(20-1)-oriented Nb<sub>7</sub>P<sub>4</sub> surface (C2/m, No. 12)
functional: r2SCAN
surface energy per unit area: 2.15 J/m2

V<sub>5</sub>MgO<sub>10</sub> (P1, No. 1)
functional: r2SCAN+U+rVV10
compression modulus: 154 GPa